Co-Pt-Cu compound CoPt2Cu4 in P1
functional: r²SCAN
magnetic moment: 0.32 Bohr magnetons per atom

LaIrGe in P213, (001) surface, 12.9 Å film
functional: HSEsol+SOC
calculated energy band gap: 0.00 eV
observed: bulk LaIrGe (tI12 (LaPtSi), I41md): band gap 0 eV (a metal, no gap)

zirconium iron germanide (ZrFe3Ge2) in P63/mmc, neutral Fe vacancy (14-fold site), 36-atom supercell
functional: r²SCAN
mean outward relaxation of the nearest neighbours around the defect: -0.021 Å
maximum change in position of a host atom: 0.115 Å

AgBi2O3F in P21/m, neutral O vacancy (next to 3 Bi), 28-atom simulation cell, with respect to the elemental phases
functional: HSE
remark: doubtful: it includes the strain energy of another functional's geometry
ΔE_f: 3.28 eV

Mo-Ni-Cu compound MoNi2Cu in P4/mmm, (110) facet, film 7.3 angstroms in thickness
functional: HSE
calculated energy band gap: 0.00 eV

Mg-Hf compound Mg5Hf3 in P4/mmm, Mg-site In (site 3 of 3), 1/20 substitution
functional: PET-MAD-S 1.6 (machine-learned potential)
substitutional energy: -0.45 eV

Mg2Cd2Hg4Te3Se5 in I4mm
functional: mBEEF
remark: doubtful: it includes the strain energy of another functional's geometry
E_f: -0.33 eV/atom

delafossite CuGaO2(10-10), film 6.0 angstroms in thickness
functional: HSE
remark: doubtful
E_vac − E_F: 6.09 eV

Fe-Ir-Ga compound Fe6IrGa in R-3m, neutral antisite Fe on the Ga sublattice, 32-atom simulation cell, with respect to the elemental phases
functional: PET-OMat-S (machine-learned potential)
ΔE_f: 0.29 eV

CaTlSCl in R3m, sheet, 1-layer
functional: r²SCAN+rVV10
remark: doubtful
VBM depth below vacuum: 7.26 eV

rubidium cadmium tin chloride (Rb2CdSnCl6) in R-3, (10-10) facet, film 4.4 angstroms in thickness
functional: rVV10
γ_surf: 0.20 J/m²

Ta2VO6 in C2/m, (010) surface, 5.6 Å film
functional: r²SCAN+rVV10
VBM depth below vacuum: 2.85 eV

barium tin oxide (Ba4Sn3O10) in I4/mmm, Sn-site In (site 1 of 2), 1/6 substitution
functional: r²SCAN
M_tot per cell: 1 Bohr magnetons
highest spin magnetic moment among all atomic sites: 0.120 Bohr magnetons

ordered Sn0.6Ge0.4Se2 in P-3m1, neutral antisite Ge on the Se sublattice (site 5 of 5), 45-atom supercell
functional: r²SCAN+rVV10
remark: doubtful: it relaxed to a cell whose proportions differ from the given one's by over 8%
near-Fermi-level density of states (DOS, window half-width ≈ 0.4 eV): 0.219 states/eV per atom

sodium yttrium bismuth telluride (Na2YBiTe4) in P2/m, Bi-site Pb, 1/4 substitution
functional: HSE
calculated width of the largest electronic gap close to E_F: 1.830 eV
calculated E_LUMO − E_HOMO: 0.000 eV

scandium hafnium phosphide (ScHfP2) in I41/amd, Hf-site Zr, 1/8 substitution
functional: GGA-PBEsol
substitutional energy: -0.23 eV

Pt-Au-Al compound PtAuAl2 in P21/c
functional: MS1
near-Fermi-level density of states (DOS, window half-width ≈ 0.4 eV): 0.228 states/eV per atom

magnesium nickel silicide (MgNiSi) in Pnma, (010) facet, film 9.9 angstroms in thickness
functional: GGA-PBEsol
γ_surf: 1.56 J/m²

Ga2Te5 in Cmc21, sheet, 1 layer
functional: HISS
remark: doubtful
CBM effective mass: 0.24 m_0

ZrSnS2Te2 in P3m1, Sn-site Bi (next to 6 S), 1/8 substitution
functional: MS-PBEl
remark: doubtful: it includes the strain energy of another functional's geometry
substitutional energy: 0.57 eV

TaCu2Al in P4mm, (110) surface, 6.0 Å film
functional: SevenNet-l3i5 (machine-learned potential)
γ_surf: 1.73 J/m²

Mn-Fe compound Mn2Fe5 in P-1, (010) facet, film 10.6 angstroms in thickness
functional: r²SCAN
mean nearest-neighbour (NN) spacing: 2.436 Å
slab thickness d between the centres of the outermost atoms: 10.59 Å
shortest interatomic contact: 2.271 Å

Fe-Co-Pt-Ni compound Fe4Co4PtNi in Amm2
functional: r²SCAN
magnetic moment: 1.93 Bohr magnetons per atom

ordered Sn0.0625Si0.4375Ge0.5 in P-42m, neutral Si vacancy (site 2 of 4), 32-atom supercell
functional: r²SCAN
mean outward relaxation of the nearest neighbours around the defect: 0.169 Å
maximum change in position of a host atom: 0.181 Å

Ta2MoN3 in P-6m2, (11-20) surface, 5.8 Å film
functional: r²SCAN
mean nearest-neighbour (NN) spacing: 2.093 Å
slab thickness d between the centres of the outermost atoms: 4.213 Å
shortest interatomic contact: 2.037 Å

ordered MoVS3.5Te0.5 in P3m1, neutral Mo vacancy (6-fold site), 36-atom simulation cell, with respect to the elemental phases
functional: SOGGA
remark: doubtful: it includes the strain energy of another functional's geometry
ΔE_f: 6.69 eV

RaCdSbF in P4/nmm, neutral Cd vacancy, 32-atom simulation cell, with respect to the elemental phases
functional: GGA-PBEsol
remark: doubtful
ΔE_f: 1.06 eV

baddeleyite-type TaNO, Ta-site Lu, dopant: Lu, 25%
functional: GGA-PBEsol
calculated width of the largest electronic gap close to E_F: 0.925 eV
calculated E_LUMO − E_HOMO: 0.000 eV
observed: undoped TaNO (P21/c): band gap 2.29 eV

uranium molybdenum carbide (UMoC2) in Pnma
functional: PET-OMat-S (machine-learned potential)
E_f: -0.41 eV/atom

Mo5Pt4 in I4/mmm, (110) surface, 11.8 Å film
functional: HISS
near-Fermi-level density of states (DOS, window half-width ≈ 0.2 eV): 0.686 states/eV per atom

Ni-Li-Cu compound Ni7LiCu4 in Pmm2
functional: MACE-MPA-0 (machine-learned potential)
Hill-averaged shear modulus G_H: 63.01 GPa
Young's modulus E in the Hill approximation: 165.1 GPa
maximum zone-centre phonon frequency ω_max of the modelled cell: 431.3 cm^-1
ΔE_mix vs. Pmm2 Ni7Cu5 and Pmm2 Ni7Li5: -8.902 meV per atom
polycrystalline Poisson's ratio ν (Hill average): 0.310
polycrystalline longitudinal sound velocity: 5.286 km/s

BaSr3Cu2 in C2/m, Au substituting for Cu (site 2 of 2), 1 in 12
functional: DFT-LDA
near-Fermi-level density of states (DOS, window half-width ≈ 0.4 eV): 0.706 states/eV per atom